Computed values

vdW-DF2 predicts that Zr(NEtMe)4 adsorbed on TiN(111), with a full layer of O in the places of the next N (molecularly adsorbed at 0.68 per nm²) (remark: an idealized termination; a bond of the surface opens) has a shortest adsorbate–surface N–Ti distance of 2.09 Å.